First-principles data

PBE+D3 predicts that Sb₂Se₃ [#62] (ε_[010] = +3%, uniaxial) has a strain energy per atom of 4.686 meV per atom and a uniaxial stress σ (positive in tension) of 1.748 GPa.
GGA-PBE predicts that Cu2O [Pn-3m] (+3% shear strain between [001] and [110]) has a strain energy per atom of 0.292 meV per atom and a shearing stress (τ) of 0.224 GPa.
MACE-MPA-0 (machine-learned potential) gives TiTaGe4 [F222] (+1% biaxial strain in the (100) plane) a strain energy per atom of 3.513 meV per atom and a mean biaxial stress (tension positive) of 3.426 GPa.
MACE-MPA-0 (machine-learned potential) predicts that HgZnSe2 [P3m1] (-1.6% biaxial strain in the (10-10) plane) has a strain energy per atom of 3.248 meV per atom and a mean biaxial stress (tension positive) of -1.194 GPa.
DFT-LDA predicts that ordered W₀.₂₅Mo₀.₇₅N [#187] (ε_[11̄00] = +3%, uniaxial) (remark: doubtful) has a strain energy per atom of 14.70 meV per atom.
WC predicts that ordered In₀.₈₇₅Al₀.₁₂₅As [#25] (+1.5% equibiaxial strain in (001)) has a strain energy per atom of 2.662 meV per atom and a mean biaxial stress (tension positive) of 1.010 GPa.
SevenNet-l3i5 (machine-learned potential) gives YLu₂F₉ [#164] (+3% [112̄0] uniaxial strain, lateral dimensions fixed) a strain energy per atom of 6.159 meV per atom and a uniaxial stress σ (positive in tension) of 4.428 GPa.
GFN1-xTB (tight binding) predicts that RuO₂ [#136] (ε_[001] = +0.5%, uniaxial) has a strain energy per atom of 0.137 meV per atom and a uniaxial stress σ (positive in tension) of 1.282 GPa.